PBEsol predicts that a Pt atom occupying an Au lattice site in Cu3AuCa2Ge4 (space group P-4m2) (1 of 4 replaced) has an average DOS within approximately ±0.4 eV of the Fermi level of 0.377 states/eV per atom.

SevenNet-0 (machine-learned potential) predicts that In2PdPt2Zr3Mg (space group Amm2) has a lowest zone-center optical phonon frequency (negative if imaginary) of 52.04 1/cm.

PBEsol gives a MnLiF4(010) slab (space group P2_1/c) (thickness t = 9.3 Å) a surface formation energy of 0.33 J/m^2.

vdW-DF2 predicts that a Mn2TiSb(110) slab (space group Fm-3m) (thickness t = 4.2 Å) (remark: doubtful) has a magnetic moment per atom of 0.79 μB per atom.